First-principles data

With r²SCAN, we obtain for La₂NiGe₃ (space group #191) a bare intraband plasma frequency ħω_p of 2.68 eV, a minimum Drude plasma frequency over polarization directions of 2.61 eV, a lowest plasmon energy of 13.62 eV, a solar absorptance of an opaque sample of 50 %, a daylight transmission at 10 nm thickness of 25 % and a spectral extent of optical hyperbolicity of 0.00 eV.

With r²SCAN, we obtain for La2PdGa3 (space group Fmmm) a bare intraband plasma frequency ħω_p of 2.91 eV, a minimum Drude plasma frequency over polarization directions of 2.72 eV, a lowest plasmon energy of 12.66 eV, a solar absorptance of an opaque sample of 47 %, a daylight transmission at 10 nm thickness of 35 % and a spectral extent of optical hyperbolicity of 0.00 eV.

Calculations on Ba₄Au₉Al₁₃ (space group #187) with r²SCAN yield a bare intraband plasma frequency ħω_p of 3.73 eV, a minimum Drude plasma frequency over polarization directions of 2.55 eV, a lowest plasmon energy of 12.21 eV, a plasmonic quality factor −ε_1/ε_2 at 633 nm of 0.57, a solar absorptance of an opaque sample of 36 % and a daylight transmission at 10 nm thickness of 32 %.

Calculations on NaCl-type ErBi with r²SCAN+rVV10 yield a bare intraband plasma frequency ħω_p of 2.37 eV, a lowest plasmon energy of 13.15 eV, a solar absorptance of an opaque sample of 58 %, a daylight transmission at 10 nm thickness of 31 % and an interband ε_2 averaged over 800–2500 nm of 9.1.